| formula | space group | system | functional | result |
|---|---|---|---|---|
| PbSbO₂Br(100) slab | I4mm | 3.9 Å film | RPBE | electron affinity (EA) 3.10 eV |
| InTiAs₂ | P3m1 | - | GGA-PBEsol | near-Fermi-level density of states (DOS, window half-width ≈ 0.2 eV) 0.715 states/eV per atom; spin polarisation near the Fermi level 45.10 %; maximum local spin moment 0.651 μ_B |